Calculated properties

According to DFT-LDA, a (001)-oriented monoclinic NiAu₂ surface (C2/m, #12) (6.7 Å film) has a density of states within about 0.2 eV of the Fermi level of 1.031 states/eV per atom, a spin polarisation near the Fermi level of -46.57 % and a largest spin moment on one atom of 0.330 μB.

According to HSE06 hybrid DFT, a neutral oxygen monovacancy (VO) (site 1 of 2) in monoclinic La₂NiGaO₆ (C2/m, #12) (40-atom cell) has a theoretical widest gap near the Fermi level of 0.994 eV, a theoretical gap between filled and empty levels of 0.071 eV and a largest spin moment on one atom of 1.430 μB.

At the r2SCAN meta-GGA level, bismuth on the lead site (BiPb) (site 2 of 2) in orthorhombic PbO (P2₁2₁2₁, #19) (1 in 16) shows a lattice constant a of 5.308 Å, a lattice constant b of 5.512 Å, a lattice constant c of 10.72 Å, a mean distance from the doped site to its 3 nearest neighbours of 2.138 Å and a change in volume per atom of -1.030 %.

At the DFT-LDA level, zinc on the aluminum site (ZnAl) (site 3 of 4) in trigonal GaAl₂N₂As (P3m1, #156) (1 in 16) shows a density of states within about 0.4 eV of the Fermi level of 0.089 states/eV per atom.

At the r2SCAN meta-GGA level, tetragonal LaAgO (P4/nmm, #129) shows a volume of 21.3 Å³/atom.

According to DFT (PBEsol), a neutral gallium monovacancy (VGa) (site 3 of 4) in monoclinic YCu₄Ga₈ (C2/m, #12) (26-atom cell, from the pure elements) has a formation energy of 0.15 eV.

According to GAM, a (101)-oriented tetragonal Zr₂N₂O surface (I4/mmm, #139) (7.5 Å film) has an electron affinity of 2.62 eV.

At the DFT (PBEsol) level, a (110)-oriented cubic Ba₂AuCu surface (Fm3̄m, #225) (11.0 Å film) shows a surface energy of 0.50 J/m2.

According to r2SCAN meta-GGA, the (010) surface of TiRu3Al2 (Cmmm) (12.7 Å film) has a work function of 4.73 eV.

According to EV93, a (001)-oriented anticotunnite Mg₂Si surface (8.0 Å film) has a work function of 3.16 eV.

At the DFT (PBEsol) level, silicon on the nitrogen site (SiN) (site 6 of 8) in monoclinic ZnN₆ (C2, #5) (1 in 48) shows a net spin moment of the cell of 1 μB and a largest spin moment on one atom of 0.219 μB.

At the SevenNet-l3i5 (machine-learned potential) level, monoclinic WIr₃Co₂ (C2/m, #12) shows a shear modulus (Hill average) of 110.3 GPa, a Young's modulus (Hill average) of 292.7 GPa, a Poisson's ratio (Hill average) of 0.327, a longitudinal speed of sound in a polycrystal of 4.903 km/s, a transverse speed of sound in a polycrystal of 2.488 km/s and an elastic Debye temperature of 347.5 K.

At the r2SCAN meta-GGA level, CaNi4Ga8 (C2/m) shows a density of states within about 0.4 eV of the Fermi level of 0.340 states/eV per atom.

At the HSE06 hybrid DFT level, the neutral oxygen self-interstitial (Oᵢ) in triclinic W₂CrTeO₁₂ (P1, #1) (32-atom cell, from the pure elements) shows a formation energy of 1.55 eV.

At the optB88-vdW level, a (110)-oriented monoclinic Mg₂Zn₃Al₂ surface (C2/m, #12) (11.1 Å film) shows a density of states within about 0.2 eV of the Fermi level of 0.345 states/eV per atom.

At the r2SCAN meta-GGA level, a (101̄0)-oriented trigonal LaScNi₂Ga₂ surface (P3̄m1, #164) (3.7 Å film) shows a mean distance to the nearest neighbour of 2.511 Å, a distance between the film's outermost nuclei of 2.929 Å and a shortest distance between two atoms of 2.308 Å.